Task: estimate the r2SCAN+rVV10 result for a shorted capacitor of wurtzite Al0.67Sc0.33N (0001) between Pt(111) electrodes (8 cation planes thick, ordered alloy with zigzag chains of the rarer cation, fcc Pt strained to fit the film, abrupt single-domain model, polarized from bottom to top, with one N moved from the film's outermost layer into the electrode at the bottom interface, one per 55 Å², neutral cell) (remark: not checked against measurements; an electrode reconstructed).
Answer: ΔE for N transfer (film → electrode) 1.98 eV, net electrons gained by the bottom electrode's host atoms from the defect (QTAIM) 0.76, defect-induced change in total Bader electron population of the top electrode's host atoms 0.06, Bader charge of the displaced N -0.68 e and insertion depth of the moved N relative to the first metal plane of the electrode 1.58 Å